Calculated properties

Crystal & Space group & System & Functional & Remark & Relative energy vs. the Pmma polymorph [meV per atom] \\
\hline
cubic SiSn & Fm$\bar{3}$m & - & GGA-PBEsol & - & -57.97 \\
LaHfNO2 & I212121 & - & r²SCAN & - & -115.0 \\
cubic CaSr & Pm$\bar{3}$m & - & DFT-LDA & doubtful: it includes the strain energy of another functional's geometry & 1.06 \\
6H-SiC & P63mc & started as P63mc & GFN1-xTB (tight binding) & - & -565.4 \\
zinc-blende SiGe & F-43m & - & PW91 & doubtful: it includes the strain energy of another functional's geometry & 21.28 \\